| Formula | Symmetry | Theory | Remark | Hg4SSe2Te–Zn4SSe2Te mixing energy (Pmm2 endmembers as reference) [meV atom⁻¹] |
|---|---|---|---|---|
| HgZn3SSe2Te | Pmm2 | PBE0 | doubtful: it includes the strain energy of another functional's geometry | 10.98 |